DFT results

With r²SCAN, we obtain for rhombohedral VPaCd₂O₆ (R3) a magnetic moment per atom of 0.2 μB/atom.

With r²SCAN, we obtain for trigonal GaMn₈Ta₃ (P3m1) a magnetic moment per atom of 0.0 μB/atom.

With r²SCAN, we obtain for Ti4FeIr (P4/mmm) a magnetic moment per atom of 0.0 μB/atom.

With r²SCAN, we obtain for rhombohedral GaFe₈Zr₃ (R3m) a magnetic moment per atom of 1.3 μB/atom.